tetragonal NaLi2BrI2 in I4/mmm, at 3 GPa | HSE | cell volume per atom: 24.1 A^3/atom